Simulation summary

Formula	Space group	Method	Remark	Mixing energy relative to Tl3AsS3 and Tl3AsSe3 in the R3m structure [meV atom⁻¹]
AsS2SeTl3	Cm, #8	PET-MAD-S 1.6 (machine-learned potential)	doubtful: the cell and its end members may not have kept one structure	0.958